Computed values

| Compound | Space group | System | Theory | Ionization potential [eV] |
|---|---|---|---|---|
| MgPbS2 | R-3m | (11-20) surface, 9.7 Å film | DFT (LDA) | 4.48 |
| (010)-oriented Ge2Si2C surface | Cm | 3.6 Å film | r2SCAN+rVV10 | 5.03 |